First-principles data

crystal; symmetry; case; method; remark; surface energy [J/m2]
AlNi₂Mg; P4/mmm, no. 123; (110) surface, 6.1 Å slab; MACE-MPA-0 (machine-learned potential); -; 1.38
In3GaAsSb3; R3m; (11-20) surface, 4.5 Å film; PBEsol; -; 0.39
SnAg₂; I4/mmm, no. 139; (100) surface, 5.5 Å slab; r²SCAN; -; 0.67
Ga₃BNAs₃; Cm, no. 8; (010) surface, 7.3 Å slab; HSE06; doubtful: it includes the strain energy of another functional's geometry; 0.24
Cu₂Au₃Ge; P4/mmm, no. 123; (110) surface, 8.8 Å slab; LDA; doubtful: it includes the strain energy of another functional's geometry; 1.17
IrSrGe₃; I4mm, no. 107; (100) surface, 11.1 Å slab; PBEsol; -; 1.01
MoNbN; P4/nmm, no. 129; (100) surface, 7.7 Å slab; r²SCAN; -; 3.28
AgBa₂; P3̄m1, no. 164; (101̄0) surface, 4.1 Å slab; SevenNet-l3i5 (machine-learned potential); -; 0.29